| compound | space group | theory | remark | energy of mixing from BiO2 and SbO2 in the C2/c structure [meV/atom] |
|---|---|---|---|---|
| Bi3SbO8 | P-1 | r2SCAN+D3(BJ)-ATM | doubtful: it includes the strain energy of another functional's geometry | -107.6 |